Calculated properties

| Compound | Space group | Theory | Result |
|---|---|---|---|
| orthorhombic InMg₂N₄Sb | Pmn2₁, orthorhombic | GW (G0W0 from r²SCAN) | theoretical lowest direct bandgap 2.52 eV; quasi-particle pole strength at the valence band top 0.75; quasiparticle renormalization factor Z at the CBM 0.80; theoretical E_gap with SO coupling 2.52 eV; theoretical direct gap E_g,dir with spin-orbit coupling included 2.52 eV |
| La8InAl7O24 | Pm-3m | r2SCAN | average partial charge on lanthanum by Bader partitioning 2.16 e; average partial charge on indium by Bader partitioning 2.01 e; average partial charge on aluminum by Bader partitioning 2.59 e; average partial charge on oxygen by Bader partitioning -1.56 e |
| Cs2K2CdAs2 | R-3m | r²SCAN+rVV10 | ab-plane hole mass 2.0 m_e; hole effective mass along the c axis 1.1 m_e |
| tetragonal CaGe₂IrPt | P4/nmm, tetragonal | r2SCAN | elastic constant C11 196 GPa; elastic constant C12 97.8 GPa; elastic constant C13 110 GPa; elastic constant C33 188 GPa; elastic constant C44 48.1 GPa; elastic constant C66 61.8 GPa |